| Formula | Case | Theory | Remark | Initial-state ΔBE(Ga 1s) vs. the Ga mean in the defect-free film [eV] | Ga 1s binding energy shift without final-state effects, relative to the same atom in the absence of the defect [eV] |
|---|---|---|---|---|---|
| a-In–Ga–Zn–O with cation ratio In:Ga:Zn = 2:3:1 | Ga atom (bonded to 4 O; 3.34 Å from the defect) at interstitial H (charge -1; as a hydroxyl; nearest metals In at 2.6 Å, Ga at 2.6 Å, In at 2.7 Å, Ga at 2.8 Å and In at 2.8 Å) | r²SCAN | not checked against measurements; a learned potential made the glass; metals trap two of the electrons, and in HSE06 such forms are almost never as stable as charge +1; includes a lasting rearrangement of the glass; without the cell's charged background, about 0.2 eV higher per unit of positive charge; with the core hole its sign may differ | 0.28 | -0.11 |
| amorphous Ga-Zn mixed oxide with a molar Ga-to-Zn ratio of 5:1 | Ga atom (bonded to 5 O; 3.79 Å from the defect) at interstitial H (charge +1; as a hydroxyl; nearest metals Ga at 2.4 Å, Zn at 2.6 Å, Ga at 2.6 Å, Zn at 3.1 Å and Ga at 3.1 Å) | r²SCAN | not checked against measurements; a learned potential made the glass; includes a lasting rearrangement of the glass; without the cell's charged background, about 0.2 eV higher per unit of positive charge; with the core hole its sign may differ | 0.05 | 0.24 |
| amorphous Ga-Zn oxide (Ga:Zn = 2:1) | Ga atom (bonded to 4 O; 3.78 Å from the defect) at an O vacancy (charge +2; the missing O was bonded to 3 Ga; nearest metals Ga at 2.0 Å, Ga at 2.5 Å, Ga at 3.1 Å, Ga at 3.5 Å and Ga at 3.5 Å) | r²SCAN | not checked against measurements; a learned potential made the glass; without the cell's charged background, about 0.2 eV higher per unit of positive charge; with the core hole its sign may differ | -0.09 | 0.03 |
| amorphous In-Ga mixed oxide with a molar In-to-Ga ratio of 1:5 | Ga atom (neighbours O at 1.84, 1.87 and 1.87 Å; H at 1.62 Å; nearest metal Ga at 2.78 Å; 1.62 Å from the defect) at an O vacancy holding one H (charge +1; as H on metal; the missing O was bonded to 1 In and 2 Ga; nearest metals Ga at 1.9 Å, Ga at 2.1 Å, In at 2.2 Å, Ga at 3.6 Å and Ga at 3.6 Å) | r²SCAN | not checked against measurements; a learned potential made the glass; without the cell's charged background, about 0.2 eV higher per unit of positive charge; with the core hole its sign may differ | 0.26 | 0.40 |
| a-In–Ga–Zn–O with cation ratio In:Ga:Zn = 1:3:2 | Ga atom (bonded to 4 O; 2.90 Å from the defect) at interstitial H (charge +1; as a hydroxyl; nearest metals Ga at 2.3 Å, Zn at 2.4 Å, Zn at 2.5 Å, Zn at 2.7 Å and Ga at 2.9 Å) | r²SCAN | not checked against measurements; a learned potential made the glass; includes a lasting rearrangement of the glass; without the cell's charged background, about 0.2 eV higher per unit of positive charge; with the core hole its sign may differ | 0.14 | -0.08 |
| amorphous Ga2O3 | Ga atom (bonded to 5 O; 3.32 Å from the defect) at an O vacancy (charge +2; the missing O was bonded to 3 Ga; nearest metals Ga at 1.6 Å, Ga at 2.1 Å, Ga at 2.2 Å, Ga at 3.1 Å and Ga at 3.3 Å) | r²SCAN | not checked against measurements; a learned potential made the glass; includes a lasting rearrangement of the glass; without the cell's charged background, about 0.2 eV higher per unit of positive charge; with the core hole its sign may differ | -0.29 | -0.02 |
| a-In–Ga–Zn–O with cation ratio In:Ga:Zn = 1:4:1 | Ga atom (bonded to 4 O; 3.94 Å from the defect) at an O vacancy (charge 0; the missing O was bonded to 1 Ga and 2 Zn; nearest metals Zn at 1.5 Å, Ga at 1.7 Å, Zn at 1.9 Å, Ga at 3.2 Å and In at 3.6 Å) | r²SCAN | not checked against measurements; a learned potential made the glass; includes a lasting rearrangement of the glass; with the core hole its sign may differ | 0.37 | 0.12 |